Calculated properties

[PBEsol] LiCuIn2Se4 [I-42m] (remark: doubtful: the gap is so narrow that the bands may be inverted): hole effective mass (harmonic mean over directions) = 0.195 m0
[r2SCAN+D4] CaThI4Br2 [C2] (remark: doubtful): hole effective mass (harmonic mean over directions) = 1.375 m0
[PBEsol] Zn2Sb2O7 [C2/m]: hole effective mass (harmonic mean over directions) = 2.674 m0, Hill shear modulus = 25.85 GPa, Hill-averaged Young's modulus = 69.59 GPa, highest Gamma-point phonon wavenumber of the calculated cell = 893.1 cm-1, Poisson's ratio (Hill) = 0.346, speed of sound (longitudinal, polycrystalline) = 4.634 km s⁻¹
[rVV10] In2Si4O11 [P-1] (remark: doubtful): hole effective mass (harmonic mean over directions) = 5.943 m0